tetragonal InGaAs2(112) [zincblende (110)]/tetragonal InGaP2(112) [zincblende (110)] interface, lattice match 2 | r2SCAN+rVV10 with dielectric-dependent hybrid r2SCAN band edges (remark: not checked against measurements) | VBM of InGaAs2 relative to InGaP2: 0.50 eV | CBM of InGaAs2 relative to InGaP2: -0.81 eV
orthorhombic Pb3O4(100)/trigonal CaZn2P2(0001) interface | r2SCAN+rVV10 with HSE06 band edges | VBM of Pb3O4 relative to CaZn2P2: -1.61 eV | CBM of Pb3O4 relative to CaZn2P2: -1.36 eV
F-43m CdSe(110) on I4/mmm KAgO(101) | r2SCAN+rVV10 with HSE06 band edges | VBM of CdSe relative to KAgO: -0.13 eV | CBM of CdSe relative to KAgO: -1.70 eV
perovskite LaLuO3(100)/cubic AgBr(110) interface | r2SCAN+rVV10 with HSE06 band edges | VBM of LaLuO3 relative to AgBr: -0.92 eV | CBM of LaLuO3 relative to AgBr: 3.69 eV
trigonal GeO2(10-10)/orthorhombic LaOS(110) interface | r2SCAN+rVV10 with HSE06 band edges | VBM of GeO2 relative to LaOS: -4.72 eV | CBM of GeO2 relative to LaOS: -1.80 eV
hexagonal ZnO(10-10)/monoclinic BaBiO3(20-1) interface | r2SCAN+rVV10 with HSE06 band edges | VBM of ZnO relative to BaBiO3: -1.54 eV | CBM of ZnO relative to BaBiO3: 0.40 eV
trigonal AgScSe2(10-14)/tetragonal AgLaOS(103) interface | r2SCAN+rVV10 with HSE06 band edges | VBM of AgScSe2 relative to AgLaOS: 0.82 eV | CBM of AgScSe2 relative to AgLaOS: -0.22 eV
F-43m GaN(110) on F-43m SiC(110) | HSE06 hybrid DFT | VBM of GaN relative to SiC: -0.94 eV [measured: the interface of GaN with SiC: valence band offset 0.48 eV (in size, (0001) face, type II, capacitance-voltage)]
tetragonal ZnGeAs2(110)/tetragonal CuAlSe2(110) interface | r2SCAN+rVV10 (remark: not checked against measurements) | VBM of ZnGeAs2 relative to CuAlSe2: 0.35 eV | CBM of ZnGeAs2 relative to CuAlSe2: -0.57 eV
F-43m AlSb(100) on P-4m2 InGaSb2(001) [zincblende (100)], fit 4 | r2SCAN+rVV10 with dielectric-dependent hybrid r2SCAN band edges (remark: not checked against measurements) | VBM of AlSb relative to InGaSb2: -0.64 eV | CBM of AlSb relative to InGaSb2: 0.98 eV
rhombohedral RbLaO2(10-14)/tetragonal AlInAs2(112) [zincblende (110)] interface | r2SCAN+rVV10 with HSE06 band edges | VBM of RbLaO2 relative to AlInAs2: -1.30 eV | CBM of RbLaO2 relative to AlInAs2: 2.04 eV
Pnma MoO3(100) on Cmce LaOS(110) | r2SCAN+rVV10 with HSE06 band edges | VBM of MoO3 relative to LaOS: -2.97 eV | CBM of MoO3 relative to LaOS: -2.28 eV
monoclinic Ba3P14(010)/tetragonal MnF2(100) interface | r2SCAN+rVV10 with HSE06 band edges | VBM of Ba3P14 relative to MnF2: 0.84 eV | CBM of Ba3P14 relative to MnF2: -1.54 eV
cubic RbBr(100)/tetragonal CaMoO4(001) interface | r2SCAN+rVV10 with HSE06 band edges | VBM of RbBr relative to CaMoO4: 1.19 eV | CBM of RbBr relative to CaMoO4: 1.73 eV
trigonal SiO2(10-10)/wurtzite-derived Mg2PN3(100) interface | r2SCAN+rVV10 with HSE06 band edges | VBM of SiO2 relative to Mg2PN3: -3.43 eV | CBM of SiO2 relative to Mg2PN3: -0.72 eV
P-3m1 La2O2Se(0001) on I4/m Ga2Te5(100) | r2SCAN+rVV10 with HSE06 band edges | VBM of La2O2Se relative to Ga2Te5: 0.96 eV | CBM of La2O2Se relative to Ga2Te5: 2.73 eV
tetragonal Si3Ge(112) [diamond structure (110)]/cubic NbRuSb(110) interface | r2SCAN+rVV10 with HSE06 band edges | VBM of Si3Ge relative to NbRuSb: 0.55 eV | CBM of Si3Ge relative to NbRuSb: 0.38 eV
cubic GaP(100)/tetragonal ZnGeP2(100) interface, lattice match 3 | r2SCAN+rVV10 with HSE06 band edges (remark: not checked against measurements) | VBM of GaP relative to ZnGeP2: -0.11 eV | CBM of GaP relative to ZnGeP2: 0.24 eV
P4/nmm PrOBr(001) on Ia-3 Lu2O3(110) | r2SCAN+rVV10 with HSE06 band edges (remark: 4f levels left out) | VBM of PrOBr relative to Lu2O3: -1.51 eV | CBM of PrOBr relative to Lu2O3: -1.85 eV
CaFe2O4-type SrY2O4(001)/SiO2(100) [P41212] interface | r2SCAN+rVV10 with HSE06 band edges | VBM of SrY2O4 relative to SiO2: 1.12 eV | CBM of SrY2O4 relative to SiO2: -1.13 eV
zinc-blende ZnTe(110)/tetragonal AlInAs2(112) [zincblende (110)] interface, lattice match 2 | HSE06 hybrid DFT (remark: not checked against measurements) | VBM of ZnTe relative to AlInAs2: 0.04 eV | CBM of ZnTe relative to AlInAs2: 0.67 eV
P4/nmm SrHCl(101) on F-43m GaP(110) | r2SCAN+rVV10 with HSE06 band edges | VBM of SrHCl relative to GaP: -1.96 eV | CBM of SrHCl relative to GaP: 0.87 eV
tetragonal Sr4P2O(101)/rhombohedral LiTaO3(11-20) interface | r2SCAN+rVV10 with HSE06 band edges | VBM of Sr4P2O relative to LiTaO3: 3.57 eV | CBM of Sr4P2O relative to LiTaO3: 0.23 eV
I-42d CuGaSe2(110) on F-43m GaAs(110) | r2SCAN+rVV10 with HSE06 band edges | VBM of CuGaSe2 relative to GaAs: -0.31 eV